DFT results

NiGaZn2 (P4/mmm), +0.5% biaxial strain in the (001) plane | PET-OMAD-S (machine-learned potential) | strain energy per atom: 0.264 meV atom⁻¹ | ⟨σ∥⟩ (tension positive): 0.614 GPa
orthorhombic Ge5Si (Imm2), (001) biaxial strain, ε = -0.75% | PET-OMAD-S (machine-learned potential) | strain energy per atom: 0.899 meV atom⁻¹ | ⟨σ∥⟩ (tension positive): -0.877 GPa
monoclinic Y3Sc2AlN6 (Cm), (100) biaxial strain, ε = +1.6% | MACE-MPA-0 (machine-learned potential) | strain energy per atom: 6.888 meV atom⁻¹ | ⟨σ∥⟩ (tension positive): 4.933 GPa
KAlTe2 (I4/mcm), +2% biaxial strain in the (001) plane, other dimensions held | MACE-MPA-0 (machine-learned potential) | strain energy per atom: 2.745 meV atom⁻¹ | ⟨σ∥⟩ (tension positive): 0.625 GPa
InN (F-43m), +3% biaxial strain in the (111) plane | DFT (r2SCAN) | strain energy per atom: 22.83 meV atom⁻¹ | ⟨σ∥⟩ (tension positive): 7.685 GPa
α-quartz SiO2 (P3_221), (0001) biaxial strain, ε = -2% | non-SCC DFTB (tight binding) | strain energy per atom: 2.419 meV atom⁻¹ | ⟨σ∥⟩ (tension positive): -1.655 GPa
hexagonal ordered Ta0.5Nb0.5Co2 (P-6m2), +1.6% biaxial strain in (0001), no Poisson relaxation | DFT (PBE) (remark: doubtful) | strain energy per atom: 8.666 meV atom⁻¹
monoclinic ordered Ge0.1875Si0.8125 (Pm), (001) biaxial strain, ε = -1.5% | Tersoff (force field) | strain energy per atom: 6.114 meV atom⁻¹ | ⟨σ∥⟩ (tension positive): -3.250 GPa
InS, free-standing 2D crystal, uniaxial ε = -2.4% along the shortest lattice translation | AM05 | strain energy per atom: 4.656 meV atom⁻¹ | σ2D (uniaxial, tensile positive): -1.435 N/m
ZnTe, (001) biaxial strain, ε = -0.8% | PBE+D3(BJ) | strain energy per atom: 0.968 meV atom⁻¹ | ⟨σ∥⟩ (tension positive): -0.451 GPa
tetragonal ordered BaZr0.5Ti0.5O3 (P4/mmm), uniaxially strained by +1.2% along [110] | MACE-MPA-0+D3(BJ) (machine-learned potential) | strain energy per atom: 1.495 meV atom⁻¹ | uniaxial stress (+ tensile, − compressive): 2.826 GPa
zinc-blende GeC (F-43m), -1% biaxial strain in the (001) plane | MACE-MPA-0 (machine-learned potential) | strain energy per atom: 2.268 meV atom⁻¹ | ⟨σ∥⟩ (tension positive): -2.949 GPa
tetragonal ordered Hf0.5Zr0.5O2 (P-4m2), uniaxially strained by -0.8% along [001] | DFT (PBE) | strain energy per atom: 0.706 meV atom⁻¹ | uniaxial stress (+ tensile, − compressive): -2.130 GPa
cubic BaZrO3, +2.4% biaxial strain in (110), no Poisson relaxation | rigid-ion Morse (force field) | strain energy per atom: 20.93 meV atom⁻¹ | ⟨σ∥⟩ (tension positive): 8.875 GPa
Pd3Co5Si8 (Cm), +1% uniaxial strain along [100] | MACE-MPA-0 (machine-learned potential) | strain energy per atom: 0.379 meV atom⁻¹ | uniaxial stress (+ tensile, − compressive): 0.986 GPa
HfSnO4 (Cmmm), +1% uniaxial strain along [001], other dimensions held | PET-OMat-S (machine-learned potential) | strain energy per atom: 1.607 meV atom⁻¹ | uniaxial stress (+ tensile, − compressive): 4.028 GPa
tetragonal BiAsO4 (I4_1/a), (001) biaxial strain, ε = +1% | PET-MAD-S 1.6+D3(BJ) (machine-learned potential) | strain energy per atom: 1.962 meV atom⁻¹ | ⟨σ∥⟩ (tension positive): 2.512 GPa
trigonal ordered Ge0.25Si0.75 (P3m1), (0001) biaxial strain, ε = -2.4% | GFN1-xTB (tight binding) | strain energy per atom: 15.15 meV atom⁻¹ | ⟨σ∥⟩ (tension positive): -4.646 GPa
hexagonal MoSeTe (P-6m2), -3% biaxial strain in (0001), no Poisson relaxation | DFT (LDA) | strain energy per atom: 28.36 meV atom⁻¹ | ⟨σ∥⟩ (tension positive): -7.268 GPa
hcp Cd (P63/mmc), -3% biaxial strain in the (10-10) plane | CHGNet 0.3.0 (machine-learned potential) | strain energy per atom: 1.512 meV atom⁻¹ | ⟨σ∥⟩ (tension positive): -0.319 GPa
Cd2SeTe (P3m1), +3% biaxial strain in the (0001) plane | PBE+D3 | strain energy per atom: 11.26 meV atom⁻¹ | ⟨σ∥⟩ (tension positive): 1.974 GPa
TaAsCl, sheet, +3.2% uniaxial strain along a shortest lattice vector | PET-MAD-S 1.6 (machine-learned potential) | strain energy per atom: 4.251 meV atom⁻¹ | σ2D (uniaxial, tensile positive): 1.349 N/m
HfSi2N4 (Pm), -3% uniaxial strain along [010] | PET-OMat-S (machine-learned potential) | strain energy per atom: 11.79 meV atom⁻¹ | uniaxial stress (+ tensile, − compressive): -10.59 GPa
Bi2O2Se (I4/mmm), +1.6% biaxial strain in the (001) plane | DFT (PBEsol) | strain energy per atom: 5.445 meV atom⁻¹ | ⟨σ∥⟩ (tension positive): 3.088 GPa